Compound  Symmetry  Case  Functional  Remark  Result
hexagonal La2O3  P-3m1, No. 164  vanadium incorporated on the La sublattice, total spin moment of 0 μB in the +2 charge state and 1 μB in the +1 charge state  r²SCAN  such barriers missed their lab check, and real ones can be far lower  Marcus-theory energy barrier to electron capture, initial charge +2 0.14 eV
dangling bond on a silicon atom with two Si and one O nearest neighbors, in the vicinity of the HfSiO4/Si(001) interface  -  0.6 Å into the Si from interface 2, the lower (001) face of Si against HfSiO4, total charge 0, reaction: Si-H + H2O → Si-OH + H2  r2SCAN + transition-state theory with a kT/h prefactor  one path at one site in one model; not checked against measurements  log10 kf (kf in s⁻¹, ZPE-corrected) at 125 °C -4.2; log10 kf (kf in s⁻¹, ZPE-corrected) at 400 °C 3.0; log10 of the ZPE-corrected reverse rate constant in s⁻¹ at 125 °C -4.1; log10 of the ZPE-corrected reverse rate constant in s⁻¹ at 400 °C 3.1
IrSi  Pnma, No. 62  P at a vacancy trap on the Ir sublattice, 5-fold Ir-coordinated P, one Si transferred from the Si to the Ir sublattice, relative to the defect-free host, chemical potentials from gaseous P2 and pure Ir  r2SCAN+rVV10 on rescaled r2SCAN geometries  not checked against measurements  solution energy without ZPE correction 0.84 eV; energy of dissolution (r2SCAN ZPVE included) 0.88 eV
a-Al2O3/a-InGaZnO4 stack  -  In atom (bonded to 4 O at 2.07 to 2.25 Å; 2.3 Å from the defect's centre; 5.9 Å into the amorphous InGaZnO4 from the other interface) at an O vacancy (charge +2; 6.4 Å into the amorphous InGaZnO4 from the interface) in a stack  r2SCAN ΔSCF on HSE06 geometries  atoms' shifts narrowly missed their lab check; one small model of the interface; includes a wider rearrangement of the stack; atoms move off their sites; the defect has rebonded away from its first site  XPS binding-energy shift of In 3d from the same atom's defect-free value 0.87 eV
β-Si3N4(0001) with NH2 and NH coverages of 6.0 and 6.0 nm⁻²  -  etch step (*N)SiF3 + COF2(g) → *N(COF) + SiF4(g) (COF2 breaking the last Si-N back bond; once the site has reacted with 2 HF; the site also has a dative bond), cell area 1.50 nm²  RPBE//r2SCAN+rVV10  not checked against measurements; the reference surface relaxed to a lower form  adsorption energy E_ads before reaction (negative = exothermic) 0.08 eV; reaction energy from separated reactants to separated products at the most favorable site found -1.42 eV
α-quartz SiO2(0001) with 9.7 geminal silanols per nm²  -  band of the bend of OH bonded to Si (3 modes per cell) at the reacting site before the step O-H* + SiMe3(NMe2) → O-SiMe3* + HNMe2, 1.4 nm² cell  r2SCAN+rVV10  not checked against measurements  integrated IR absorption intensity per cell, polarised along the surface normal 12 km/mol
CdTe (F-43m) with Li on 1.56% of the Cd sites (2.3×10²⁰ cm⁻³)  -  periodic array of neutral dopants, at the undoped r2SCAN+rVV10 lattice, no spin-orbit coupling  r²SCAN  not checked against measurements  free holes per dopant 1
an extra Mg atom in amorphous ZrSiO4  -  charge +2, mean over cells  r²SCAN  a learned potential made the glass  Bader charge on the magnesium (Mg) atom at the migration transition state 1.76 e; total magnetic moment at the transition state of migration 0.0 μ_B; nearest-neighbor distance of Mg at the transition state of migration 1.94 angstrom; saddle-point strain energy of the amorphous network during migration 2.50 eV
gas-phase dissociation PH(NEt2)2 → P(NEt2)2 + H  -  -  PBE0-D3(BJ)//ωB97X-D3(BJ)  not checked against measurements  bond dissociation energy (BDE) at 0 K 3.05 eV
a-InGaO (In:Ga = 1:5)  -  Ga atom (bonded to 5 O; 2.52 Å from the defect) at interstitial H (charge +1; as a hydroxyl; nearest metals Ga at 2.3 Å, Ga at 2.5 Å, In at 2.5 Å, Ga at 2.6 Å and Ga at 3.0 Å)  HSE06 on r2SCAN geometries  such values missed their lab check; a learned potential made the glass; the sign means little, as η is near 1  C_Q(⁷¹Ga) 15.7 MHz
clean GaN(10-10) surface  -  surface Ga atom (bonded to 3 N, and to O of the adsorbate; level with the adsorbate-free surface's top heavy atom) beside intact adsorbed CoCp(CO)2, surface coverage 1.01 nm⁻²  PBEsol ΔSCF on r2SCAN+rVV10 geometries  its lab check passed, but had no case like this  Ga 2p3/2 CLS relative to the substrate component 0.46 eV
HfO2  Pca21  Al on Hf's site next to Y on Hf's site, in its lowest form at each charge  HSE06  not checked against measurements  P_min (q = -2, EF at VBM), lowest principal value of the elastic dipole tensor Pij (P > 0 for expansion) 0.4 eV; middle of the three eigenvalues of the elastic dipole P, charge state q = -2, Fermi level pinned at the VBM, P > 0 for expansion 3.5 eV; largest principal value of the elastic dipole tensor in charge state -2 with the Fermi level at the VBM (positive for lattice expansion) 16.2 eV